PbSn5Te6 (C2/m) by GGA-PBEsol → theoretical band gap 0.0 eV
Cs3Li3As2 (R-3m, rhombohedral) by DD-r²SCANH → theoretical band gap 2.2 eV
Hf2Zr2Al3 (P6/mmm, hexagonal), biaxially strained by +2% in the (0001) plane by N12-SX → theoretical band gap 0.0 eV
Sn2Pb3Si3 (Amm2, orthorhombic), biaxially strained by -1.5% in the (001) plane by HSE06 hybrid DFT → theoretical band gap 0.0 eV